| formula | case | theory | remark | initial-state Ga 1s core-level binding energy shift relative to the Ga average in the defect-free film [eV] | initial-state Ga 1s core-level binding energy shift relative to the same atom in the defect-free structure [eV] |
|---|---|---|---|---|---|
| amorphous InGaZnO4 | Ga atom (bonded to 4 O; 3.08 Å from the defect) at interstitial H (charge -1; as a hydroxyl; nearest metals Zn at 2.2 Å, Ga at 2.4 Å, Ga at 2.6 Å, In at 2.7 Å and Ga at 3.1 Å) | r²SCAN | not checked against measurements; a learned potential made the glass; the structure isn't a minimum in HSE06; metals trap two of the electrons, and in HSE06 such forms are almost never as stable as charge +1; includes a lasting rearrangement of the glass; without the cell's charged background, about 0.2 eV higher per unit of positive charge; with the core hole its sign may differ | 0.26 | 0.67 |